DFT results

At the PBE+D3(BJ) level, Hg₂AsCl in P3m1, trigonal (on the lattice of Cd2AsCl) (remark: without LO-TO splitting) shows a maximum zone-center phonon frequency (no LO-TO splitting) of 189 1/cm.
According to PBE+D3(BJ), HfPtTe₄ in P2/m, monoclinic has an enthalpy of formation of -0.5 eV/atom.
According to TPSS, Li₂BiNbO₆ in R-3, rhombohedral (remark: doubtful: it includes the strain energy of another functional's geometry) has an enthalpy of formation of -1.9 eV/atom.
At the PW91 level, Sn4GePb3 in Pm (remark: doubtful: it includes the strain energy of another functional's geometry) shows an enthalpy of formation of 0.1 eV/atom.
According to PET-OMAD-S (machine-learned potential), Ag₂CuSn in Pmn2₁, orthorhombic has a volume per atom of 17 Å3/atom.
At the PBEsol level, LiCaHgAl in F-43m, cubic shows a density of states within about 0.2 eV of the Fermi energy of 0.183 states/eV per atom and a ⟨v_F⟩ of 4.981 10⁵ m/s.
According to PET-MAD-S 1.6 (machine-learned potential), cubic rubidium cadmium trifluoride (remark: without LO-TO splitting) has a maximum zone-center phonon frequency (no LO-TO splitting) of 429 1/cm.
At the HSE06@PBE level, TlInSeTe in Ima2, orthorhombic (+1% biaxial strain in the (010) plane) shows a computed band gap E_g of 0.8 eV.
According to PBEsol, ErYAgCd in F-43m, cubic has a magnetic moment per atom of 0.6 μB/atom.
According to PET-OMat-S (machine-learned potential), LaMgGe in I4₁md, tetragonal has a volume per atom of 26 Å3/atom.
In experiments on ZrTiO4 (orthorhombic, Pbcn), the density is 5.15 g/cm³ (theoretical density from unit cell). According to r2SCAN, zirconium titanate in P2₁2₁2, orthorhombic has a lattice parameter a of 4.742 Å, a lattice parameter b of 5.106 Å, a cell parameter along the c axis of 5.651 Å, a mass density of 4.929 g/cm³ and an average nearest-neighbour interatomic distance of 1.963 Å.
According to r2SCAN, a freestanding sheet of Sb₂SeTe₂ (-0.75% uniaxial strain along a shortest lattice vector) has an effective mass of electrons of 0.12 m₀.
At the LDA level, PtZnAl₄ in I422, tetragonal (+1.6% uniaxial strain along [001], other dimensions held) shows an average nearest-neighbour interatomic distance of 2.602 Å, a minimum distance from Zn to its nearest neighbors of 2.523 Å and a longest Zn bond length in the first coordination shell of 2.642 Å.
At the GFN1-xTB (tight binding) level, CoNiSi4 in P4/mmm (remark: without LO-TO splitting) shows a maximum zone-center phonon frequency (no LO-TO splitting) of 353 1/cm.
At the PBEsol level, SnSi₃Ge₄ in P3m1, trigonal (+0.5% biaxial strain in the (11-20) plane) shows a density of states within about 0.2 eV of the Fermi energy of 0.047 states/eV per atom, an energy difference ΔE with respect to the unstrained lattice of 0.491 meV atom⁻¹ and a direction-averaged in-plane stress σ_ip (positive for tension) of 0.776 GPa.
At the SevenNet-0+D3(BJ) (machine-learned potential) level, BiSbSe₃ in R3m, rhombohedral (R3m order with 33% unlike pairs) shows a volume per atom of 27 Å3/atom.
According to r2SCAN, ZrCuSiAs in P4/nmm (-2% biaxial strain in the (001) plane) has a relative change in the (001) interplanar spacing of 1.908 %.
At the PBE level, Sc2Fe12GaGe11 in P-6m2 shows an enthalpy of formation of -0.3 eV/atom.
According to PBEsol, NbN in P63mc (remark: doubtful: it includes the strain energy of another functional's geometry) has a relative energy E_rel vs. the P63/mmc (form 1) polymorph of 261.6 meV atom⁻¹.
According to rev-vdW-DF2, 1T-platinum(IV) sulfide (on the lattice of PtSe2) has a minimum optical phonon frequency ω_min at the Γ point (imaginary modes negative) of 250.9 1/cm.
According to LDA, cubic sodium tantalum oxide in Pm-3m, cubic (+3% shear strain between [110] and [001]) (remark: doubtful) has a hole effective mass m_h* harmonically averaged over directions of 1.579 m₀.
According to r2SCAN, InGaAl₂N₄ in P-6m2, hexagonal (at 2 GPa) has a volume per atom of 11 Å3/atom.
According to rigid-ion Morse (force field), BaCaZr₂O₆ in Cmcm, orthorhombic has a polycrystalline shear modulus in the Voigt-Reuss-Hill approximation of 91.96 GPa, a VRH Young's modulus of 232.8 GPa, a Poisson's ratio (Voigt–Reuss–Hill average) of 0.266, a v_L (polycrystal) of 7.298 km/s, a transverse sound velocity v_t of the polycrystalline aggregate of 4.121 km/s and a Debye temperature from elastic constants of 566.5 K.
According to LDA, a freestanding sheet of Hg₆Si₂O₇ (+2.4% uniaxial strain along a shortest lattice vector) has an electron affinity of 2.9 eV.